Calculated properties

1. a 4-atom Mo cluster on bare GaN(10-10), lowest form found, unreacted with the surface: HSE06+D3(BJ)//r2SCAN+rVV10 (remark: the same calculation in r2SCAN+rVV10 missed its lab check; the intact adatom is only metastable; rests on an intact structure that is metastable against reacting with the surface) energy gain per atom on clustering of isolated adatoms (positive if clustering is favorable) 1.22 eV
2. ordered Hf0.5Zr0.5O2 (space group Pc), O-site vacancy neighboring a Zr-site vacancy, on the O site with 1 Hf + 2 Zr neighbours at a mean 2.11 Å, net spin 1 μB at charge -1 and 0 μB at charge -2: DD-r2SCAN (remark: one charge is never the lowest (negative U); such values missed their lab check) vertical emission energy for recombination of a conduction band electron with the defect in charge state -1 2.99 eV, vertical defect-to-conduction-band transition energy, initial charge -2 5.89 eV
3. w-aluminum nitride, B substituting for Al neighboring B substituting for Al, charge -1, spin 1/2, about C1 symmetry, nucleus: Al with 4 N at 1.89 to 1.94 Å, 2.47 Å from the atom with the most spin: r2SCAN on HSE06 geometries (remark: this charge is never the stable one) quadrupole coupling constant CQ(²⁷Al) -2.01 MHz, net spin within the atom's Voronoi cell 0.068 electrons
4. zinc-blende ZnTe, Sb substituting for Zn, net spin 1 μB at charge +2 and 0 μB at charge +1: DD-r2SCAN (remark: such barriers missed their lab check, and real ones can be far lower) classical hole trapping barrier from configuration-coordinate potential energy curves, defect charge +1 before capture 0.00 eV, hole capture barrier from Marcus theory (initial charge state +1) 0.00 eV
5. bare monoclinic HfO2(-111), Cl atom (in Cl5W; bonded to W; Cl-W 2.26 Å; one of 2 alike) of reacted WCl6 (split into Cl5W (on Hf and O) and Cl (on Hf)), coverage 0.76 per nm²: PBEsol ΔSCF on r2SCAN+rVV10 geometries (remark: its lab check passed, but had no case like this; other products may be lower; less sure, as electrons probably drifted into a level that the hole pulls down) EB(Cl 2p3/2) (adsorbate-free surface E_vac = 0, calibrated to one experimental line) 204.52 eV
6. non-crystalline In–Ga–Zn oxide with [In]:[Ga]:[Zn] = 10:1:1, In atom (bonded to 5 O; to 6 O without the defect; 2.17 Å from the defect) at an O vacancy (charge 0; the missing O was bonded to 3 In; nearest metals In at 2.1 Å, In at 2.2 Å, In at 2.8 Å, In at 3.6 Å and In at 3.6 Å): LAK on r2SCAN geometries (remark: such values missed their lab check, which had only other elements; a learned potential made the glass; it may ionize in a larger cell; includes a lasting rearrangement of the glass) ¹¹⁵In nuclear quadrupole coupling constant (C_Q) 247 MHz
7. (111) facet of In2O3 in the bixbyite structure, hydroxylated to 3.4 bridging OH per nm², surface In atom (bonded to 6 O; 1.7 Å below the adsorbate-free surface's top heavy atom) beside reacted acetylacetone (enol) (split into C5H7O2 (on In) and H (on O)), coverage 0.56 per nm²: PBEsol ΔSCF on r2SCAN+rVV10 geometries (remark: its calibration, in a metal, may not carry over; other products may be lower) EB(In 3d5/2) (adsorbate-free surface E_vac = 0, calibrated to one experimental line) 448.46 eV
8. sublimation Ce2(OtBu)8(s) → Ce2(OtBu)8(g), molecular crystal, space group P21/c, 2 formula units per primitive cell: r2SCAN-D4//rev-vdW-DF2 (remark: the same calculation in rev-vdW-DF2 missed its lab check on differences between like compounds) static-lattice sublimation energy 143.0 kJ mol⁻¹, latent heat of sublimation at 298 K 140.4 kJ mol⁻¹, change in D4 dispersion energy on sublimation (static, gas minus crystal) 108.1 kJ mol⁻¹
9. RhCl(CO)2 adsorbed on Rh(211) precovered with 7.5 CH3 per nm², 1.07 nm² cell: r2SCAN+rVV10//rev-vdW-DF2 (remark: the same calculation in rev-vdW-DF2 missed its lab check on clean surfaces; the layer rearranges into a higher form than its reference, and a lower one may exist; an adsorbed state may be short-lived; it may split as it lands; the slab's lower magnetic state isn't used) shift in adsorption energy vs. the clean surface (positive if weaker) 2.33 eV
10. amorphous In-Ga oxide (In:Ga = 1:2), Ga atom (bonded to 5 O at 1.84 to 2.10 Å), defect-free, quenched sample 4: LAK on r2SCAN geometries (remark: such values missed their lab check; a learned potential made the glass) C_Q (e²qQ/h) of ⁷¹Ga 17.1 MHz
11. ZB indium(III) arsenide, Pb substituting for In, charge +1, no free-carrier scattering: PBEsol (partly with r2SCAN force constants) + T-matrix and Boltzmann transport (remark: the same calculation in r2SCAN missed its lab check on dopants that give free carriers; the defect's scattering is probably a little low; the host's gap nearly or wholly closes in this functional) defect concentration for a 10% reduction in lattice thermal conductivity at room temperature 2.1e+19 cm^-3, defect concentration for a 50% reduction in lattice thermal conductivity at room temperature 4.2e+20 cm^-3
12. a-InZnO (In:Zn = 1:5), O atom (bonded to 4 Zn; 3.73 Å from the defect) at interstitial H (charge -1; as a hydroxyl; nearest metals Zn at 2.5 Å, Zn at 2.5 Å, Zn at 2.5 Å, Zn at 2.6 Å and Zn at 3.1 Å): HSE06 on r2SCAN geometries (remark: such values missed their lab check; a learned potential made the glass; it may ionize in a larger cell; metals trap two of the electrons, and in HSE06 such forms are almost never as stable as charge +1) C_Q(¹⁷O) 3.14 MHz